Computed values

zinc-blende Si0.5Ge0.5 by PET-OMAD-S (machine-learned potential) → bulk modulus B_0 77 GPa
ScGaF6 [R-3, no. 148] by PET-MAD-S 1.6 (machine-learned potential) → bulk modulus B_0 22 GPa
La2ScAlO6 [R-3, no. 148] by MACE-MPA-0 (machine-learned potential) → bulk modulus B_0 174 GPa
titanium orthosilicate (TiSiO4) [F-43m, no. 216] by rigid-ion Morse (force field) → bulk modulus B_0 109 GPa
PtPdSi2 [Pmn2_1, no. 31] by MACE-MPA-0 (machine-learned potential) → bulk modulus B_0 165 GPa
Ag2CuSn [Pmn2_1, no. 31] by SevenNet-0 (machine-learned potential) → bulk modulus B_0 87 GPa
Al3InAsSb3 [R3m, no. 160] by PET-OMAD-S+D3(BJ) (machine-learned potential) → bulk modulus B_0 57 GPa
ordered CdTe0.5Se0.5 [P-4m2, no. 115] by SevenNet-l3i5 (machine-learned potential) → bulk modulus B_0 37 GPa
Na4MoWO8 [F-43m, no. 216] by PET-OMat-S (machine-learned potential) → bulk modulus B_0 52 GPa
In3Se2S [Cm, no. 8] by PET-MAD-S 1.6+D3(BJ) (machine-learned potential) → bulk modulus B_0 31 GPa
ordered InP0.5As0.5 [P2_13, no. 198] by PBE → bulk modulus B_0 51 GPa
HgGa2Te4 [I-42m] by PBEsol → bulk modulus B_0 33 GPa